Simulation summary

HSE06+D3(BJ) predicts that a sheet of W2Mo3S6Se4 in Cm (2 layers) has a conduction band minimum below the vacuum level of 3.9 eV.
MS0 predicts that rhombohedral Bi$_2$HgRb$_2$Cs$_2$(11-20) surface in R-3m, No. 166 (15.9 Å thick) has a conduction band minimum below the vacuum level of 2.2 eV.
DFT (LDA) predicts that the (010) facet of orthorhombic CdS (cadmium(II) sulfide) in Pmmn, No. 59 (12.7 Å thick) has a conduction band minimum below the vacuum level of 4.8 eV. In the lab, CdS (P63mc) shows an electron affinity of 4.5 eV (approximate value).
DFT (PBEsol) predicts that monoclinic BiCuBaSe$_3$(010) surface in P2$_1$/m, No. 11 (6.2 Å thick) has a conduction band minimum below the vacuum level of 3.4 eV.